Calculated properties

At the r2SCAN with semicore states level, a Zn atom (bonded to 4 O at 1.94 to 2.08 Å) in amorphous InGaZnO4 cooled from the melt at 3 K/ps (pristine structure from quench run 7) (remark: such values missed their lab check; a learned potential made the glass) shows a C_Q (e²qQ/h) of ⁶⁷Zn of 24.1 MHz.

At the HSE06 on r2SCAN geometries level, a Zn atom (neighbours O at 1.85, 1.89 and 1.95 Å; nearest metal Zn at 2.57 Å; 2.62 Å from the defect) at an O vacancy (charge +2; the missing O was bonded to 1 Ga and 3 Zn; nearest metals Zn at 2.1 Å, Ga at 2.3 Å, Zn at 2.5 Å, Zn at 2.6 Å and Zn at 3.1 Å) in amorphous mixed oxide of indium, gallium and zinc in the atomic proportions 1:3:6 (remark: such values missed their lab check; a learned potential made the glass; includes a lasting rearrangement of the glass) shows a C_Q (e²qQ/h) of ⁶⁷Zn of 48.9 MHz and an electric field gradient asymmetry parameter of 0.54.

According to LAK on r2SCAN geometries, a Zn atom (bonded to 4 O at 1.91 to 2.06 Å) (the higher in coupling of 2 such) in amorphous indium-zinc oxide (1:3 In:Zn) (pristine structure from quench run 4) (remark: such values missed their lab check; a learned potential made the glass) has a C_Q (e²qQ/h) of ⁶⁷Zn of 18.4 MHz.

At the LAK on r2SCAN geometries level, a Zn atom (with a share of the trapped electrons; neighbours O at 1.99, 2.00 and 2.01 Å; nearest metal Ga at 2.54 Å; 1.72 Å from the defect) at an O vacancy (charge 0; the missing O was bonded to 1 In, 1 Ga and 1 Zn; nearest metals Ga at 1.5 Å, Zn at 1.7 Å, In at 2.4 Å, Zn at 3.2 Å and In at 3.7 Å) in amorphous In-Ga-Zn oxide (In:Ga:Zn = 5:1:6) (remark: such values missed their lab check; a learned potential made the glass) shows a C_Q (e²qQ/h) of ⁶⁷Zn of 8.7 MHz and an electric field gradient asymmetry parameter of 0.66.

According to LAK on r2SCAN geometries, a Zn atom (neighbours O at 1.96, 1.99 and 2.02 Å; H at 1.70 Å; nearest metal Zn at 2.80 Å; 1.7 Å from the defect) at interstitial H (charge -1; as H on metal; nearest metals Zn at 1.7 Å, Zn at 1.8 Å, Zn at 2.6 Å, Zn at 3.3 Å and Zn at 3.3 Å) in amorphous gallium-zinc oxide (1:5 Ga:Zn) (remark: such values missed their lab check; a learned potential made the glass; usually not the lowest form at this charge) has a C_Q (e²qQ/h) of ⁶⁷Zn of -10.1 MHz and an electric field gradient asymmetry parameter of 0.63.

At the LAK on r2SCAN geometries level, a Zn atom (neighbours O at 2.00, 2.01 and 2.02 Å; H at 1.66 Å; nearest metal Ga at 3.06 Å; 1.66 Å from the defect) at an O vacancy holding one H (charge +1; as H on metal; the missing O was bonded to 3 In and 1 Zn; nearest metals Zn at 1.8 Å, In at 2.1 Å, In at 2.5 Å, In at 2.6 Å and Zn at 3.6 Å) in amorphous mixed oxide of indium, gallium and zinc in the atomic proportions 3:1:2 (remark: such values missed their lab check; a learned potential made the glass) shows a C_Q (e²qQ/h) of ⁶⁷Zn of -7.5 MHz and an electric field gradient asymmetry parameter of 0.48.

According to DFT-r2SCAN, a Zn atom (bonded to 4 O; to 5 O without the defect; 2.04 Å from the defect) at an O vacancy (charge +2; the missing O was bonded to 1 In and 3 Zn; nearest metals Zn at 2.0 Å, Zn at 2.0 Å, Zn at 2.3 Å, In at 2.4 Å and In at 3.3 Å) in amorphous mixed oxide of indium, gallium and zinc in the atomic proportions 1:1:2 (remark: such values missed their lab check; a learned potential made the glass; includes a lasting rearrangement of the glass) has a C_Q (e²qQ/h) of ⁶⁷Zn of 30.4 MHz and an electric field gradient asymmetry parameter of 0.66.

According to DFT-r2SCAN, a Zn atom (bonded to 5 O at 1.96 to 2.22 Å) in amorphous mixed oxide of indium, gallium and zinc in the atomic proportions 1:1:4 (pristine structure from quench run 3) (remark: such values missed their lab check; a learned potential made the glass) has a C_Q (e²qQ/h) of ⁶⁷Zn of 16.6 MHz and an electric field gradient asymmetry parameter of 0.89.